Simulation summary

[HISS] MoFeGaC in P-3m1: calculated VBM–CBM gap = 0.00 eV
[r2SCAN] CaPtGa6 in P4/mmm, +0.5% biaxial strain in the (001) plane: calculated VBM–CBM gap = 0.00 eV
[SCAN0] K2BaSnI6 in R3, at 4 GPa: calculated VBM–CBM gap = 4.27 eV
[DD-r2SCANH] CaAu2SiS4 in I222: calculated VBM–CBM gap = 2.70 eV
[rev-vdW-DF2] SnTeS4 in P1: calculated VBM–CBM gap = 0.82 eV
[DD-RSH-CAM] K2Na2PoS in P4/nmm: calculated VBM–CBM gap = 2.72 eV
[PBEsol+DMFT] Hf8Cr in I4/mmm, on the lattice of Nb8Cr: calculated VBM–CBM gap = 0.00 eV
[r2SCAN] Rb3RhO4 in I4/mmm, -2% uniaxial strain along [100] (remark: doubtful: the gap is so narrow that the bands may be crossed or inverted): calculated VBM–CBM gap = 0.11 eV